crystal & symmetry & case & theory & remark & result \\
\hline
4H-SiC & P63mc & B-F pair (B_C–F_i), most stable geometry for each charge state & DFT (r2SCAN) & not checked against measurements & lowest principal elastic dipole moment at charge +2 and EF = Ev (positive sign: defect expands the lattice) 5.8 eV; intermediate principal value of the elastic dipole tensor (positive = expansive) for charge state +2, Fermi level at the VBM 22.6 eV; largest principal elastic dipole component, q = +2, Fermi level referenced to and set at the VBM (positive sign for lattice dilation) 29.6 eV \\
m-HfO2 & - & C-F pair (CO–FO), most stable geometry for each charge state & DFT (r2SCAN) & the pair may not be bound; the supercell may bias an open shell's anisotropy; not checked against measurements & lowest principal elastic dipole moment at charge +4 and EF = Ev (positive sign: defect expands the lattice) -7.0 eV; intermediate principal value of the elastic dipole tensor (positive = expansive) for charge state +4, Fermi level at the VBM 5.1 eV; largest principal elastic dipole component, q = +4, Fermi level referenced to and set at the VBM (positive sign for lattice dilation) 11.8 eV \\